Computed values

At the level of a collision-limit estimate on PBE0-D3(BJ), the gas-phase reaction Rh(tfac)3 → Rh(tfac)2 + tfac (tfac: trifluoroacetylacetonato) (remark: not checked against measurements) shows a log10(k∞,max/s⁻¹) at 400 °C of -0.2. At the r²SCAN + one-dimensional multiphonon theory with HSE06 coupling level, the vacancy-vacancy pair (v_O–v_O) in alpha-Al2O3 (space group R-3c, rhombohedral) (net spin 1 μB at charge -1 and 0 μB at charge -2) (remark: such values missed their lab check badly, and real capture can be far faster) shows an electron capture cross section by direct multiphonon emission at 300 K for the defect in charge state -1 of 6.1e-18 cm². At the r²SCAN ΔSCF on r²SCAN+rVV10 geometries level, an S atom (bonded to C and S, and to Cu of the surface; one of 2 alike) of intact adsorbed Me2S2 on pristine copper (111) substrate (coverage 1.14 per nm²) (remark: its lab check passed, but had no case like this; at best metastable, as a reacted form is lower) shows a S 2p3/2 binding energy (referenced to the Fermi level, calibrated to one measured line) of 163.51 eV. According to r²SCAN+rVV10, a Si atom (in C3H9Si; bonded to 3 C, and to O of the surface) of the adsorbed product of the step SiMe3(NMe2) → SiMe3* + NMe2* on siloxane-bridged α-quartz SiO2(0001), bare (coverage 0.70 per nm²) (remark: the product may have lower forms) has a distance from Si to its nearest bonded C neighbour of 1.86 Å, a longest Si–C bond of 1.87 Å, a Si–O bond length to the surface of 1.67 Å and a height h above the top non-H atom of the adsorbate-free slab of 2.4 Å. According to DFT (r2SCAN), the titanium-hydrogen pair (Ti_Hf–H_i) in HfO2 (space group Pca21, orthorhombic) (charge 0, C1 symmetry, atom: the defect's H, with 1 O, 1 Ti and 1 Hf as neighbours) has a highest single-atom vibrational wavenumber with all other atoms frozen of 3520 cm-1, an Einstein wavenumber along the intermediate principal axis (all other atoms fixed) of 871 cm-1 and a lowest principal Einstein frequency of the atom with the rest of the lattice held fixed of 746 cm-1. At the HSE06 on r²SCAN geometries level, an O atom (bonded to 1 In, 1 Ga and 2 Zn; 3.09 Å from the defect) at an O vacancy holding one H (charge -1; as H on metal; the missing O was bonded to 2 In and 1 Ga; nearest metals Ga at 1.6 Å, In at 1.6 Å, In at 2.8 Å, Ga at 3.2 Å and Zn at 3.5 Å) in amorphous multicomponent oxide with In, Ga and Zn cations in a mole ratio of 2:1:2 (remark: such values missed their lab check; a learned potential made the glass; it may ionize in a larger cell; metals trap two of the electrons, and in HSE06 such forms are almost never as stable as charge +1; the sign means little, as η is near 1) shows a ¹⁷O quadrupole coupling constant (C_Q) of -1.75 MHz. According to harmonic transition-state theory on optB88-vdW//rev-vdW-DF2, MoCl4* dissociation to MoCl3* + Cl* on Al/Mo(321) with 5.4 Al atoms/nm² (1.11 nm² cell) (remark: the same calculation in rev-vdW-DF2 missed its lab check on clean surfaces' barriers; it may split as it lands; may be too fast, as any rise to the separated fragments isn't counted) has a base-10 logarithm of the forward reaction rate constant in s⁻¹ at 200 °C of 12.2, a base-10 logarithm of the forward reaction rate constant in s⁻¹ at 300 °C of 12.4 and a base-10 logarithm of the forward reaction rate constant in s⁻¹ at 400 °C of 12.5. At the DD-PBE0 on HSE06 geometries level, Si on Ga's site next to a vacancy of Ga in zinc-blende GaP (space group F-43m) (charge +1, spin 3/2, about Cs symmetry, nucleus: Si with 4 P at 2.26 to 2.29 Å, part of the defect, 5.97 Å from the atom with the most spin) (remark: the ground state is unsure) shows a Voronoi spin population of the atom of 0.018 electrons. At the hybrid DFT (HSE06) level, the carbon-silicon pair (C_N–Si_Al) in wurtzite AlN (space group P63mc, hexagonal) (charge +1, spin 1/2, about Cs symmetry, nucleus: Al with 4 N at 1.88 to 1.94 Å, 2.95 Å from the atom with the most spin) (remark: the isotropic part lacks core polarization) shows an isotropic component of the aluminum-27 hyperfine interaction of 6.99 MHz and a ²⁷Al anisotropic hyperfine constant b (A∥ = a + 2b) of 0.36 MHz. At the r²SCAN molecular dynamics level, the O recoil in InGaZnO4 (layered, Ga/Zn-ordered structure, axes b < a < c, bonded to 2 Ga and 2 Zn, 182-atom cell at 0 K, kicked about 3° off [-100], 58° from pointing at a bonded neighbour, on a line that passes 0.5 Å from the Ga atom 3.9 Å ahead) shows a maximum kinetic energy of any atom other than the PKA at a recoil energy of 11.9 eV of 0.7 eV, a maximum kinetic energy of any atom other than the PKA at a recoil energy of 14.3 eV of 0.8 eV, a maximum kinetic energy of any atom other than the PKA at a recoil energy of 17.2 eV of 1.8 eV and a maximum kinetic energy of any atom other than the PKA at a recoil energy of 20.6 eV of 3.3 eV. At the RPBE at r²SCAN's lattice level, interstitial F in bixbyite In2O3 (space group Ia-3) (charge 0, C1 symmetry, local vibrational mode: the 2nd highest of 2, in a phonon gap) (remark: its lab check passed, but had no case like this) shows a harmonic vibrational wavenumber of 273 cm-1. At the hybrid DFT (HSE06) level, lead replacing aluminum in ordered In0.75Al0.25As (space group P-43m, cubic) (an ordered alloy) (remark: a further charge may be stable; this method missed its lab check) shows a highest stable charge q of 1 e and a lowest thermodynamically stable charge state of 0.00 e. At the hybrid DFT (HSE06) level, B on C's site next to B on C's site in 3C-SiC (space group F-43m) (3C polytype, charge +1, spin 1/2, about Cs symmetry, nucleus: C with 4 Si at 1.84 to 1.91 Å, 3.14 Å from the atom with the most spin) (remark: probably depends on the cell's size) shows a carbon-13 contact hyperfine coupling of 4.24 MHz, a dipolar ¹³C hyperfine coupling constant T (A∥ = a_iso + 2T) of 4.53 MHz, a Voronoi spin population of the atom of 0.036 electrons, a N_s↑ − N_s↓ in the atom's PAW sphere of 0.001 electrons and a l = 1 component of the spin population in the atom's PAW sphere of 0.023 electrons. At the optB88-vdW//rev-vdW-DF2 level, the reaction Ni(acac)2* → Ni(acac)* + acac* on Ni/Si-terminated NiSi(111) precovered with 2.6 N(CH3)2 per nm² (1.54 nm² cell, acac: acetylacetonate) (remark: the same calculation in rev-vdW-DF2 missed its lab check on clean surfaces' barriers; the layer rearranges into a higher form than its reference, and a lower one may exist; a lower path may have been missed; any barrier to entering the layer is left out; DFT didn't follow the whole path) shows a TS energy vs. gas-phase reactant of -1.34 eV. According to G0W0@ωB97X-D3(BJ)//ωB97X-D3(BJ), gaseous NCl (name: nitrogen monochloride) (remark: not checked against measurements) has an ionization energy of occupied level 1, counted from the highest, degenerate levels grouped of 11.2 eV, an ionization energy of occupied level 2, counted from the highest, degenerate levels grouped of 14.0 eV, an ionization energy of occupied level 3, counted from the highest, degenerate levels grouped of 14.2 eV, an ionization energy of occupied level 4, counted from the highest, degenerate levels grouped of 15.6 eV, an ionization energy of occupied level 5, counted from the highest, degenerate levels grouped of 15.7 eV and an ionization energy of occupied level 6, counted from the highest, degenerate levels grouped of 21.2 eV. At the r²SCAN+rVV10 level, an S vacancy with added F near the interface of amorphous HfO2 on monolayer WS2 (1.5 Å into the monolayer WS2 from interface 1) (remark: one site in one model; not checked against measurements) shows a F binding energy at fixed charge state q = 0 (free-atom reference, positive = bound) of 4.27 eV, a F binding energy at fixed charge state q = -1 (free-atom reference, positive = bound) of 4.05 eV, a F binding energy vs. the free atom, positive when bound, E_F at the 1L-WS2 VBM of 5.33 eV and a binding energy relative to a free F atom, positive if bound, Fermi level at the gap center of 1L WS2 of 4.48 eV. According to DFT (r2SCAN), the rearranged defect that began as C on W's site in Al5W (space group P6322) (remark: not checked against measurements; a host atom left its site as it relaxed) has an E_f − E_f,min for C sites, Al-rich limit bounded by zero native defect formation energy of 0.01 eV, an E_f − E_f,min for C sites, W-rich limit bounded by zero native defect formation energy of 2.67 eV and a formation energy relative to the most stable C site, at the midpoint of the chemical potential range of 1.34 eV. At the ωB97M-V//ωB97X-D3(BJ) level, the gas-phase ligand exchange Rh(hfac)(CO)2 + SiH2I2 → RhI(CO)2 + SiH2IOC(CF3)(CHC(CF3)(O)) (hfac: hexafluoroacetylacetonate) (remark: not checked against measurements) shows a ΔH_r(T = 298 K) of 69.3 kJ mol⁻¹, a ΔG of reaction at 100 °C and 1 bar of 58.4 kJ mol⁻¹, a ΔG of reaction at 200 °C and 1 bar of 55.9 kJ mol⁻¹, a ΔG of reaction at 300 °C and 1 bar of 53.5 kJ mol⁻¹ and a ΔG of reaction at 400 °C and 1 bar of 51.1 kJ mol⁻¹. At the HSE06 on r²SCAN geometries level, an O atom (bonded to 3 In and 1 Zn; 3.50 Å from the defect) at interstitial H (charge -1; as a hydroxyl; nearest metals Ga at 2.5 Å, In at 2.7 Å, In at 2.9 Å, In at 2.9 Å and In at 2.9 Å) in amorphous In-Ga-Zn oxide (In:Ga:Zn = 10:1:1) (remark: such values missed their lab check; a learned potential made the glass; metals trap two of the electrons, and in HSE06 such forms are almost never as stable as charge +1) shows a ¹⁷O quadrupole coupling constant (C_Q) of 2.02 MHz. According to hybrid DFT (HSE06), the bismuth-antimony pair (Bi_Si–Sb_Si) in diamond cubic Si (net spin 1 μB at charge +1 and 0 μB at charge 0) (remark: it has rearranged away from the named sites; the pair isn't bound at some charges; one vibration describes it poorly; from an extrapolated curve; such values missed their lab check) has a S_HR in charge state 0, from the geometry of charge state +1 of 31. According to transition-state theory with Eckart tunneling on PW6B95-D3(BJ)//ωB97X-D3(BJ), gas-phase Al(CH3CH(CH3)O)(CH3)2 + CH3SH → Al(CH3CH(CH3)O)(CH3S)(CH3) + CH4 (remark: the same calculation in ωB97M-V missed its lab check on rates) has a log10 k at 100 °C (high-pressure limit, k in cm³ molecule⁻¹ s⁻¹) of -18.5, a log10 k at 200 °C (high-pressure limit, k in cm³ molecule⁻¹ s⁻¹) of -17.9, a log10 k at 300 °C (high-pressure limit, k in cm³ molecule⁻¹ s⁻¹) of -17.5 and a log10 k at 400 °C (high-pressure limit, k in cm³ molecule⁻¹ s⁻¹) of -17.1. According to HSE06 ΔSCF on r²SCAN+rVV10 geometries, a C atom (in C2H6Al; bonded to 3 H and Al, and to Zn of the surface) of reacted AlMe2Cl (split into C2H6Al (on F, O and Zn) and Cl (on Zn)) on wurtzite ZnO(10-10) face after fluorination to 11.9 F atoms per nm² (coverage 0.75 per nm²) (remark: not checked against measurements; the surface is metastable, as it has a lower form; other products may be lower) has a C 1s BE shift from the vapor-phase Me2AlCl value for C with bonds to 3 H and Al of 0.37 eV. At the r²SCAN + one-dimensional multiphonon theory with HSE06 coupling level, the bismuth-carbon pair (Bi_Ge–C_Ge) in α-Ge (net spin 1 μB at charge 0 and 0 μB at charge -1) (remark: one charge would lose its carrier to a band; such values missed their lab check badly, and real capture can be far faster) shows an electron capture cross section by direct multiphonon emission at 300 K for the defect in charge state 0 of 8.8e-15 cm². According to binary-encounter-Bethe (BEB) theory on Hartree-Fock orbitals with an ωB97M-V threshold, gaseous B(PH3) (name: (phosphine)boron) (remark: this method missed its lab check; a ground state's spin is unsure) has a maximum total electron-impact ionization cross section of 7.56 Å².